DFT results

HgNa₂O₂ (space group I4/mmm) was studied in r²SCAN+rVV10, where its bulk modulus B equals 54 GPa.

The (110) surface of Co2MnAl (space group Fm-3m) was studied in BEEF-vdW, on RPBE's structures, where its H adsorption energy (BEEF-vdW) equals -0.75 eV, its E_ads of CO (BEEF-vdW) equals -2.04 eV and its BEEF-vdW adsorption energy difference E_ads(H) − E_ads(CO) equals 1.28 eV.

LaO₂Rb (space group R3̄m) was studied in r²SCAN, where its total magnetic moment per atom equals 0.0 Bohr magnetons per atom.

Cu₂O (space group Pn3̄m) was studied in HSE, where its calculated minimum direct band gap equals 2.03 eV. In the lab, it shows a band gap of 2.2 eV (cuprite).

Within r²SCAN, Cu16Fe9Si7Se32 (space group C2) (remark: the magnetic order is undecided) is found to have a total magnetic moment per atom of 0.0 Bohr magnetons per atom.

CN₂Ni (space group R3̄m) was studied in r²SCAN+rVV10, where its max. atomic moment equals 1.49 μB, its saturation magnetization equals 0.00 T and its lowest energy among non-FM spin configurations, referenced to FM equals -122 meV per magnetic atom.

A neutral O vacancy in perovskite SrTaO2N (space group I4/mcm) was studied in r²SCAN, where its net magnetic moment of the vacancy supercell relative to the pristine supercell equals 0.00 μB.

Within r²SCAN, As₂CuY (space group P4/nmm) is found to have a surface energy for the energetically favored orientation and termination of 0.87 J/m².

MgCoSi2 (space group Cmcm) was studied in r²SCAN, where its volume equals 14 Å³ per atom.

Within HSE06 with spin-orbit coupling where it matters, over all directions, HfO₄Sn (space group Cmmm) (carriers: electrons) is found to have an electron effective mass of 0.37 m0.

Within r²SCAN+rVV10, a CaSnSr(1 0 0) slab (space group Pnma) (remark: about 0.9 eV more on a face of like energy) is found to have a CBM depth below vacuum (semi-local functional) of 1.81 eV and a semi-local DFT ionization potential (IP) of 2.33 eV.

Br₃RbSn (space group Pnma) was studied in HSE, where its calculated minimum direct band gap equals 3.44 eV.